{"compound": "LiAsTeO6", "space_group": "R3", "method": "HSE06", "computed band gap [eV]": 3.1}